TiNiGeSi (#6) / PBEsol / electronic DOS in a window of about ±0.2 eV centered on the Fermi energy: 0.608 states/eV per atom
RuCuAl (#107) / PBEsol / electronic DOS in a window of about ±0.2 eV centered on the Fermi energy: 0.976 states/eV per atom / mean carrier speed at the Fermi energy: 2.947 10⁵ m/s
GeHf3C3Sn (#156) / r2SCAN / electronic DOS in a window of about ±0.2 eV centered on the Fermi energy: 0.244 states/eV per atom
Pt4SiGe3 (#6), +1% biaxial strain parallel to (010), zero out-of-plane strain / PW91 / electronic DOS in a window of about ±0.2 eV centered on the Fermi energy: 0.251 states/eV per atom
SrCo2ZrO6 (#123), 12 GPa / WC (remark: doubtful) / electronic DOS in a window of about ±0.2 eV centered on the Fermi energy: 0.336 states/eV per atom
orthorhombic NiSi (#62), under +4.5% shear between [010] and [100] / r2SCAN+rVV10 / electronic DOS in a window of about ±0.2 eV centered on the Fermi energy: 0.251 states/eV per atom
Ta5AlSiC3 (#160) / PBEsol / electronic DOS in a window of about ±0.2 eV centered on the Fermi energy: 0.344 states/eV per atom
hexagonal NiSe (#194) / PBEsol / electronic DOS in a window of about ±0.2 eV centered on the Fermi energy: 0.632 states/eV per atom / mean carrier speed at the Fermi energy: 4.227 10⁵ m/s
SnGe7Si2 (R3m), +1.5% biaxial strain in the (0001) plane / PBE (remark: doubtful) / electronic DOS in a window of about ±0.2 eV centered on the Fermi energy: 0.037 states/eV per atom
ZnB4Ge (Pmmm) / LDA / electronic DOS in a window of about ±0.2 eV centered on the Fermi energy: 0.215 states/eV per atom
PdCoB (#69) / PBE / electronic DOS in a window of about ±0.2 eV centered on the Fermi energy: 0.885 states/eV per atom / spin polarisation of the electronic states near the Fermi level: -49.05 % / maximum local spin moment: 1.103 μB
Ni6Ge2P (P-62m), +2% biaxial strain in the (0001) plane, other dimensions held / PBEsol / electronic DOS in a window of about ±0.2 eV centered on the Fermi energy: 0.236 states/eV per atom / strain-induced change in total energy: 12.35 meV per atom / ⟨σ_∥⟩ (tension positive): 8.246 GPa
ReZn (#221) / rSCAN / electronic DOS in a window of about ±0.2 eV centered on the Fermi energy: 0.835 states/eV per atom / mean carrier speed at the Fermi energy: 5.815 10⁵ m/s
TiBiSc2O6 (#155) / PBE (remark: doubtful) / electronic DOS in a window of about ±0.2 eV centered on the Fermi energy: 0.272 states/eV per atom / spin polarisation of the electronic states near the Fermi level: 28.51 %
TaMoSe2Te2 (#187) / LDA / electronic DOS in a window of about ±0.2 eV centered on the Fermi energy: 0.841 states/eV per atom
HfTiSiGe (#47) / PBEsol / electronic DOS in a window of about ±0.2 eV centered on the Fermi energy: 0.542 states/eV per atom / mean carrier speed at the Fermi energy: 3.833 10⁵ m/s